First-principles data

[HSE06-D3//r²SCAN+rVV10] HfCp(NMe2)3 adsorbed on dried amorphous SiO2, with strained, exposed Si and 1.4 free OH per nm², undissociated, 0.69 molecules/nm² (remark: the same calculation in r2SCAN+rVV10 missed its lab check; partly dissociated, with a bond stretched by over 18%; one small patch, and a learned potential made the glass; the surface is metastable, as it has a lower form): energy of adsorption, negative when adsorption is favorable = -3.59 eV
[rev-vdW-DF2//r²SCAN+rVV10] SiH(NMe2)3 adsorbed on fluorinated α-Al2O3(0001), with 15.3 bridging F per nm², undissociated, 0.73 molecules/nm² (remark: not checked against measurements): energy of adsorption, negative when adsorption is favorable = -0.42 eV
[RPBE-D3//r²SCAN+rVV10] EtCOOH adsorbed on Si(100)-(2×1), with one H on each dimer atom, undissociated, 0.85 molecules/nm² (remark: not checked against measurements; at best metastable, as a reacted form is lower in r2SCAN+rVV10): energy of adsorption, negative when adsorption is favorable = -0.28 eV
[r²SCAN+rVV10] SiH3 on the hydroxylated (001) facet of anatase-phase TiO2 carrying 4.7 terminal OH groups per nm², undissociated, 0.78 molecules/nm² (remark: not checked against measurements; a self-trapped state could be lower; the gap nearly closes, so it's sensitive to the cell and method; the real surface's reconstruction is left out; a bond of the surface opens): energy of adsorption, negative when adsorption is favorable = -2.61 eV
[vdW-DF2] GaEt3 adsorbed on Mo(110), with half a layer of O in threefold hollows (2×1), undissociated, 0.89 molecules/nm² (remark: not checked against measurements; at best metastable, as a reacted form is lower in r2SCAN+rVV10): energy of adsorption, negative when adsorption is favorable = -0.90 eV
[rev-vdW-DF2] cyclic CH2CH2CH2CH2CH2CH2 adsorbed on the Ru(0001) surface (remark: this method missed its lab check): Ead (negative = bound) = -0.71 eV, formation energy relative to CH4(g) and H2(g) = 3.10 eV
[r²SCAN+rVV10] 1,2,4-triazole adsorbed on hydroxylated monoclinic HfO2(-111), with 2.3 terminal OH and 2.3 bridging OH per nm², coverage 0.76 per nm², intact (remark: not checked against measurements): energy of adsorption, negative when adsorption is favorable = -1.66 eV
[RPBE-D3//r²SCAN+rVV10] TaCl5 on β-Si3N4(0001) with surface coverages of 6.0 NH2/nm² and 6.0 NH/nm², undissociated, 0.67 molecules/nm² (remark: not checked against measurements; a bond of the surface opens): energy of adsorption, negative when adsorption is favorable = -1.53 eV